DFT results

Crystal, Symmetry, Case, Method, Remark, γ_surf [J m⁻²]
TiRh2Si(100) surface, No. 139, 7.8 Å slab, HSE12s+SOC, doubtful: it includes the strain energy of another functional's geometry, 2.54